Calculated properties

crystal; space group; case; theory; remark; result
GaAs; F-43m; substitutional Cu on the Ga site at a perfect screw dislocation, Burgers vector 1/2⟨110⟩, line along ⟨110⟩, core structure: glide set, reconstructed with a double period, one defect per 16.0 Å of line; r2SCAN; this method missed its lab check in Si; "defect–dislocation interaction energy, attraction counted as positive, Fermi energy 0.14 eV above the valence band edge 0.98 eV; defect–dislocation interaction energy, attraction counted as positive, Fermi energy 0.79 eV above the valence band edge 0.42 eV"
GaP; F-43m; copper on the gallium sublattice at the P-core 30° Shockley partial dislocation, Burgers vector 1/6⟨112⟩, line along ⟨110⟩, glide plane (111), core structure: glide set, with its core atoms paired along the line, one defect per 15.4 Å of line; HSE06 on r²SCAN geometries; "the same calculation in r2SCAN missed its lab check in Si; includes the potential of a charged line, which depends on the cell"; "defect–dislocation interaction energy, attraction counted as positive, Fermi energy 0.36 eV above the valence band edge 0.98 eV; defect–dislocation interaction energy, attraction counted as positive, Fermi energy 1.34 eV above the valence band edge 0.76 eV"
Nb; Im-3m; He_i at the pure screw dislocation, b = (1/2)⟨111⟩,, b = 1/2⟨111⟩, line direction ⟨111⟩, defect spacing of 8.5 Å along the line; RPBE on PBEsol geometries; "the same calculation in r2SCAN missed its lab check in other metals; only the best place tried, as it's hardly bound or is repelled"; E_b to the dislocation, positive if attractive 0.01 eV
SiC; F-43m; N on C's site at the Si core of the 90° Shockley partial, Burgers vector 1/6⟨112⟩, line along ⟨110⟩, glide plane (111), core structure: glide set, with the double-period reconstruction, one defect per 12.3 Å of line; dielectric-dependent r²SCAN hybrid on r²SCAN geometries; the same calculation in r2SCAN missed its lab check in Si; segregation energy to the dislocation for charge state +1, sign chosen so that positive means attraction 0.38 eV
W; Im-3m; Ar on W's site at the ⟨100⟩ edge dislocation, Burgers vector ⟨100⟩, line along ⟨011⟩, glide plane (011), one defect per 8.9 Å of line; PBEsol; the same calculation in r2SCAN missed its lab check; E_b to the dislocation, positive if attractive 3.78 eV
AlAs; F-43m; S on As's site at the As core of the 90° Shockley partial, Burgers vector 1/6⟨112⟩, line along ⟨110⟩, glide plane (111), core structure: glide set, with the double-period reconstruction, one defect per 16.1 Å of line; HSE06 on r²SCAN geometries; "the same calculation in r2SCAN missed its lab check in Si; includes the potential of a charged line, which depends on the cell"; "defect–dislocation interaction energy, attraction counted as positive, Fermi energy 0.77 eV above the valence band edge 0.29 eV; defect–dislocation interaction energy, attraction counted as positive, Fermi energy 1.45 eV above the valence band edge 2.22 eV"
Pt; Fm-3m; substitutional Mo on the Pt site at the 1/2⟨110⟩ 60° dislocation, b = 1/2⟨110⟩, ξ ∥ ⟨110⟩, (111) glide plane, defect repeated periodically every 8.3 Å along the line; r²SCAN on PBEsol geometries; "this method missed its lab check in other metals; only the best place tried, as it's hardly bound or is repelled"; E_b to the dislocation, positive if attractive -0.04 eV
Mo; Im-3m; Y on Mo's site at the 1/2⟨111⟩ 71° mixed dislocation, Burgers vector 1/2⟨111⟩, line along ⟨111⟩, glide plane (110), one defect per 8.1 Å of line; RPBE on PBEsol geometries; "the same calculation in r2SCAN missed its lab check in other metals; a better site may be missing"; E_b to the dislocation, positive if attractive 1.48 eV
Ge; Fd-3m; Zn on Ge's site at the Lomer edge dislocation, Burgers vector 1/2⟨110⟩, line along ⟨110⟩, glide plane (001), core structure: 5/7 ring, one defect per 16.1 Å of line; r2SCAN; "this method missed its lab check in Si; the clean dislocation would itself be charged; the crystal between the cell's cores is strongly sheared"; segregation energy to the dislocation for charge state -2, sign chosen so that positive means attraction 0.96 eV
GaSb; F-43m; Si on Sb's site at the Ga core of the 30° Shockley partial, Burgers vector 1/6⟨112⟩, line along ⟨110⟩, glide plane (111), core structure: glide set, with its core atoms paired along the line, one defect per 17.3 Å of line; HSE06 on r²SCAN geometries; "the same calculation in r2SCAN missed its lab check in Si; includes the potential of a charged line, which depends on the cell; an electronic state is unsure"; "defect–dislocation interaction energy, attraction counted as positive, Fermi energy 0.1 eV above the valence band edge 0.13 eV; defect–dislocation interaction energy, attraction counted as positive, Fermi energy 0.69 eV above the valence band edge -0.02 eV"
InP; F-43m; manganese on the indium sublattice at the P-core 90° Shockley partial dislocation, Burgers vector 1/6⟨112⟩, line along ⟨110⟩, glide plane (111), core structure: glide set, with the double-period reconstruction, one defect per 16.7 Å of line; HSE06 on r²SCAN geometries; "the same calculation in r2SCAN missed its lab check in Si; includes the potential of a charged line, which depends on the cell"; "defect–dislocation interaction energy, attraction counted as positive, Fermi energy 0.55 eV above the valence band edge 0.59 eV; defect–dislocation interaction energy, attraction counted as positive, Fermi energy 1.35 eV above the valence band edge 0.59 eV"
Au; Fm-3m; V_Au at a 60° dislocation with Burgers vector 1/2⟨110⟩, b = 1/2⟨110⟩, ξ ∥ ⟨110⟩, (111) glide plane, defect repeated periodically every 8.7 Å along the line; r²SCAN on PBEsol geometries; this method missed its lab check in other metals; E_b to the dislocation, positive if attractive 0.04 eV
C; Fd-3m; interstitial N at the 90° Shockley partial, Burgers vector 1/6⟨112⟩, line along ⟨110⟩, glide plane (111), core structure: glide set, with the double-period reconstruction, one defect per 10.1 Å of line; r2SCAN; "this method missed its lab check in Si; the core shifts or is rebuilt, so it depends on the defects' spacing"; "defect–dislocation interaction energy, attraction counted as positive, Fermi energy 0.01 eV above the valence band edge 7.59 eV; defect–dislocation interaction energy, attraction counted as positive, Fermi energy 3.88 eV above the valence band edge 6.31 eV"
Si; Fd-3m; Si-site O impurity at the 90-degree Shockley partial dislocation, Burgers vector 1/6⟨112⟩, line along ⟨110⟩, glide plane (111), core structure: glide set, with the single-period reconstruction, one defect per 15.4 Å of line; r2SCAN; this method missed its lab check; "defect–dislocation interaction energy, attraction counted as positive, Fermi energy 0.08 eV above the valence band edge 2.55 eV; defect–dislocation interaction energy, attraction counted as positive, Fermi energy 0.59 eV above the valence band edge 2.51 eV"
ZnSe; F-43m; sodium on the zinc sublattice at the Se-core 30° Shockley partial dislocation, b = (1/6)⟨112⟩, line along ⟨110⟩, gliding on (111), most stable core structure found, 16.0 Å of dislocation line per defect; HSE06 on r²SCAN geometries; "the same calculation in r2SCAN missed its lab check in Si; the core shifts or is rebuilt, so it depends on the defects' spacing; includes the potential of a charged line, which depends on the cell"; "defect–dislocation interaction energy, attraction counted as positive, Fermi energy 1.03 eV above the valence band edge 1.14 eV; defect–dislocation interaction energy, attraction counted as positive, Fermi energy 2.31 eV above the valence band edge 0.14 eV"